DFT results

Al₃FeCo₂Ni₂ (I4mm, #107) | GGA-PBE (remark: doubtful: it includes the strain energy of another functional's geometry) | energy of mixing from Fe2CoNi and Al2CoNi in the P4/mmm structure -13.59 meV/atom